Q: What does r²SCAN give for Ti₃CrC₂As₂ [P3m1, No. 156]?
A: The elastic constant (C11) is 264 GPa, the elastic constant (C12) is 99.8 GPa, the elastic constant (C13) is 119 GPa, the elastic constant (C33) is 303 GPa, the elastic constant (C44) is 157 GPa and the elastic constant (C14) is 1.7 GPa.

Q: What does r²SCAN give for CaPdIrO₆ [P3̄1c, No. 163]?
A: The elastic constant (C11) is 226 GPa, the elastic constant (C12) is 114 GPa, the elastic constant (C13) is 73.4 GPa, the elastic constant (C33) is 107 GPa, the elastic constant (C44) is 48.2 GPa and the elastic constant (C15) is 9.1 GPa.